According to DD-PBE0 on r²SCAN geometries, an additional Rh atom in phosphosilicate glass (PSG) containing one P atom for every eight Si atoms (total charge +1, sample mean over the set of cells) (remark: not checked against measurements; the glass is a bond-switching model) has an energy barrier to migrate 10 Å from the most stable site of 1.32 eV.
According to r²SCAN+rVV10 on r²SCAN geometries, an extra Ni atom in fluorosilicate glass (SiOF) with 7% F (charge +1, mean over cells) (remark: not checked against measurements; the glass is a bond-switching model) has an energy barrier to migrate 10 Å from the most stable site of 0.76 eV.
At the DD-PBE0 on r²SCAN geometries level, an extra K atom in amorphous HfSiO4 (charge +1, mean over cells) (remark: not checked against measurements; a learned potential made the glass; a lower path may be missing) shows an energy barrier to migrate 10 Å from the most stable site of 2.81 eV.
At the r²SCAN+rVV10 on r²SCAN geometries level, platinum interstitial in hydrogenated SiCN glass, 39 at.% hydrogen (total charge 0, sample mean over the set of cells) (remark: not checked against measurements; the glass is a bond-switching model; a lower path may be missing) shows an energy barrier to migrate 10 Å from the most stable site of 2.97 eV.
According to PBEsol on r²SCAN geometries, an W atom dissolved interstitially in amorphous SiO2 (total charge +1, sample mean over the set of cells) (remark: the same calculation in r2SCAN missed its lab check; a learned potential made the glass; an electronic state is unsure) has an energy barrier to migrate 10 Å from the most stable site of 2.40 eV.
According to HSE06 on r²SCAN geometries, an Mo atom dissolved interstitially in amorphous La2Si2O7 (total charge 0, sample mean over the set of cells) (remark: not checked against measurements; a learned potential made the glass) has an energy barrier to migrate 10 Å from the most stable site of 2.72 eV.
According to HSE06 on r²SCAN geometries, an Pt atom dissolved interstitially in amorphous HfO2 (total charge 0, sample mean over the set of cells) (remark: not checked against measurements; a learned potential made the glass; a lower path may be missing) has an energy barrier to migrate 10 Å from the most stable site of 3.14 eV.
According to HSE06 on r²SCAN geometries, an Ni atom dissolved interstitially in amorphous Hf2Si2O5N2 (total charge 0, sample mean over the set of cells) (remark: not checked against measurements; a learned potential made the glass) has an energy barrier to migrate 10 Å from the most stable site of 1.99 eV.